Computed values

| compound | symmetry | system | functional | remark | result |
|---|---|---|---|---|---|
| La₆Sb₂AsTe₃ | No. 2 | barium-on-lanthanum substitution (BaLa) (next to 2 As, 1 Sb and 3 Te), substitution level 1/18 | r2SCAN | - | a 4.581 Å; unit cell dimension b 9.217 Å; unit-cell parameter c 10.29 Å; ⟨dNN⟩ (dopant site, 6-fold coordination) 3.364 Å; relative change in volume per atom 1.223 % |
| Li3AlGa2O6 | Cm | (010) surface, 4.6 Å film | MACE-MPA-0 (machine-learned potential) | - | surface energy γ 0.84 J/m^2 |
| La3Au2Si4 | C2/m | (001) surface, 8.3 Å film | HSE06 | doubtful: it includes the strain energy of another functional's geometry | surface energy γ 1.17 J/m^2 |
| Sn₂Mn₃ | No. 166 | (10-11) slab, 17.8 Å thick | PBEsol | not the ground state; doubtful: the cells may be in different spin or electronic states, so their differences needn't come from the stated change | total magnetic moment per atom 0.42 Bohr magnetons per atom |
| ordered Ba₀.₁₂₅Ca₀.₃₇₅Sr₀.₅Cd | No. 160 | - | r2SCAN | - | heat of formation -0.24 eV atom⁻¹ |
| Al₆RhGe₂ | No. 189 | (10-10) slab, 11.6 Å thick | LDA | - | density of states within about 0.2 eV of the Fermi energy 0.332 states/eV per atom |
| ordered ScIn₀.₈Ga₀.₂ | No. 123 | (110) slab, 9.0 Å thick | r2SCAN+SOC | - | density of states within about 0.2 eV of the Fermi energy 0.774 states/eV per atom |
| CuMgCa | No. 57 | neutral interstitial calcium (Caᵢ), 24-atom host supercell | LDA | - | density of states within about 0.4 eV of the Fermi energy 0.534 states/eV per atom |
| AlFe₄Hf | No. 216 | vanadium-on-hafnium substitution, substitution level 1/4 | r2SCAN+rVV10 | doubtful | substitution energy E_sub 0.52 eV |
| Au₆MgBa₂Si | No. 166 | - | r2SCAN+SOC | - | density of states within about 0.4 eV of the Fermi energy 0.387 states/eV per atom |
| AlIn₂BSb₄ | No. 8 | - | PET-OMAD-S (machine-learned potential) | - | Debye temperature from elastic constants 223.7 K |
| Sn2HgBi2 | P-1 | (001) surface, 23.0 Å film | LDA | - | vacuum work function 4.34 eV |
| ordered CdSe₀.₅Te₀.₅ | No. 129 | (100) slab, 8.3 Å thick | r2SCAN | - | average nearest-neighbor distance 2.644 Å; extent of the slab's atomic coordinates along the surface normal 8.235 Å; shortest interatomic contact 2.579 Å |
| ZrGe (zirconium monogermanide) | No. 63 | (010) slab, 15.1 Å thick | r2SCAN+SOC | doubtful: it includes the strain energy of another functional's geometry | surface energy γ 1.48 J/m^2 |
| beta-Ni₄Mo | - | (100) slab, 5.7 Å thick | PBEsol | - | vacuum work function 4.94 eV |
| InIr₂Sr₂Si | No. 99 | barium-on-strontium substitution (BaSr) (9-fold site), substitution level 1/8 | r2SCAN+SOC | - | density of states within about 0.4 eV of the Fermi energy 0.443 states/eV per atom |